1. otherwise H-covered Si(001)-2×1, reaction C2H4(g) → C2H4* (addition to dangling bonds; one C atom bonds to each site) at the two atoms of one dimer (bare Si and bare Si), 2.36 nm² cell: transition-state theory on r²SCAN+rVV10 (remark: this method missed its lab check on barriers) log10 of the rate in s⁻¹ per unoccupied site for gas-phase reactant at 1 Torr crossing the barrier at 800 °C 4.4, log10 of the rate in s⁻¹ per unoccupied site for gas-phase reactant at 1 Torr crossing the barrier at 1000 °C 4.1, log k (base 10, s⁻¹) referenced to the adsorbed state, T = 400 °C 11.8, log k (base 10, s⁻¹) referenced to the adsorbed state, T = 600 °C 11.9, log k (base 10, s⁻¹) referenced to the adsorbed state, T = 800 °C 12.0, log k (base 10, s⁻¹) referenced to the adsorbed state, T = 1000 °C 12.0